Calculated properties

MgCuAs (space group P3m1, no. 156), (112̄0) slab, 6.2 Å thick film by HSE12s → computed energy band gap 0.73 eV